[r2SCAN+SOC] AlGa2BN4 (space group P-42m), indium-for-boron substitution (In_B), 1 in 4: ΔE_sub = 1.18 eV